DFT results

## reaction Ir(acac)(CO)2(g) + 2 AlCl3(g) + 2 H2(g) → IrAl(s) + Al(acac)Cl2(g) + 2 CO(g) + 4 HCl(g), acac: acetylacetonate
rev-vdW-DF2 results
remark: this method missed its lab check, putting depositions too far uphill
E_elec(products) − E_elec(reactants): 1.02 eV
thermodynamic driving force as ΔG of reaction at 200 °C, each gas at 1 bar: -0.34 eV
thermodynamic driving force as ΔG of reaction at 300 °C, each gas at 1 bar: -0.61 eV
thermodynamic driving force as ΔG of reaction at 400 °C, each gas at 1 bar: -0.88 eV

## reaction of 1 mol of Rh(CH₂CHCH₂)₃ gas with 27/8 mol of (CH₃)₃CNH₂ gas yielding 1 mol of solid Rh, 21/4 mol of CH₃CH₂CH₃ gas and 27/8 mol of CH₂CNH gas
RPBE//rev-vdW-DF2 results
remark: this method missed its lab check, putting depositions too far uphill
E_elec(products) − E_elec(reactants): 0.63 eV
thermodynamic driving force as ΔG of reaction at 200 °C, each gas at 1 bar: -3.45 eV
thermodynamic driving force as ΔG of reaction at 300 °C, each gas at 1 bar: -4.21 eV
thermodynamic driving force as ΔG of reaction at 400 °C, each gas at 1 bar: -4.96 eV

## conversion of Ni(CO)₄(g) + Si₂H₆(g) into NiSi₂(s) + 4 CO(g) + 3 H₂(g)
optB88-vdW//rev-vdW-DF2 results
remark: this method missed its lab check, putting depositions too far uphill
E_elec(products) − E_elec(reactants): 1.51 eV
thermodynamic driving force as ΔG of reaction at 200 °C, each gas at 1 bar: -1.64 eV
thermodynamic driving force as ΔG of reaction at 300 °C, each gas at 1 bar: -2.23 eV
thermodynamic driving force as ΔG of reaction at 400 °C, each gas at 1 bar: -2.82 eV

## gas-to-solid reaction forming one MoSi₂(s) from Mo(CO)₆(g) and 4 SiH₃Cl(g), with 2 SiCl₂(g), 6 CO(g) and 6 H₂(g) as by-products
RPBE//rev-vdW-DF2 results
remark: this method missed its lab check, putting depositions too far uphill
E_elec(products) − E_elec(reactants): 5.71 eV
thermodynamic driving force as ΔG of reaction at 200 °C, each gas at 1 bar: -0.44 eV
thermodynamic driving force as ΔG of reaction at 300 °C, each gas at 1 bar: -1.59 eV
thermodynamic driving force as ΔG of reaction at 400 °C, each gas at 1 bar: -2.74 eV

## the reaction 5/2 AlH3(N(CH3)3)(g) + 1/3 [MoF5]3(g) → Mo(s) + 5/2 AlHF2(g) + 5/2 N(CH3)3(g) + 5/2 H2(g)
RPBE//rev-vdW-DF2 results
remark: this method missed its lab check, putting depositions too far uphill
E_elec(products) − E_elec(reactants): -4.65 eV
thermodynamic driving force as ΔG of reaction at 200 °C, each gas at 1 bar: -8.01 eV
thermodynamic driving force as ΔG of reaction at 300 °C, each gas at 1 bar: -8.66 eV
thermodynamic driving force as ΔG of reaction at 400 °C, each gas at 1 bar: -9.29 eV

## reaction Sc(Me-amd)Cp2(g) + 4 Al(CH3)3(g) → Al3Sc(s) + AlCp(g) + CpH(g) + CH3NCCH2(g) + 6 C2H4(g) + HCN(g) + 7 H2(g), Me-amd: N,N'-dimethylacetamidinate
r²SCAN+rVV10//rev-vdW-DF2 results
remark: this method missed its lab check, putting depositions too far uphill
E_elec(products) − E_elec(reactants): 14.50 eV
thermodynamic driving force as ΔG of reaction at 200 °C, each gas at 1 bar: 6.52 eV
thermodynamic driving force as ΔG of reaction at 300 °C, each gas at 1 bar: 5.15 eV
thermodynamic driving force as ΔG of reaction at 400 °C, each gas at 1 bar: 3.78 eV

## the reaction 1/2 [IrCl3]2(g) + 3/2 HCHO(g) → Ir(s) + 3/2 CO(g) + 3 HCl(g)
RPBE//rev-vdW-DF2 results
remark: this method missed its lab check, putting depositions too far uphill
E_elec(products) − E_elec(reactants): -1.30 eV
thermodynamic driving force as ΔG of reaction at 200 °C, each gas at 1 bar: -3.14 eV
thermodynamic driving force as ΔG of reaction at 300 °C, each gas at 1 bar: -3.47 eV
thermodynamic driving force as ΔG of reaction at 400 °C, each gas at 1 bar: -3.80 eV

## reaction Pt(CH2CHCH2)2(g) + SiH3CH3(g) → PtSi(s) + CH3CHCH2(g) + C2H4(g) + C2H2(g) + 2 H2(g)
optB88-vdW//rev-vdW-DF2 results
remark: this method missed its lab check, putting depositions too far uphill
E_elec(products) − E_elec(reactants): 0.38 eV
thermodynamic driving force as ΔG of reaction at 200 °C, each gas at 1 bar: -1.87 eV
thermodynamic driving force as ΔG of reaction at 300 °C, each gas at 1 bar: -2.28 eV
thermodynamic driving force as ΔG of reaction at 400 °C, each gas at 1 bar: -2.70 eV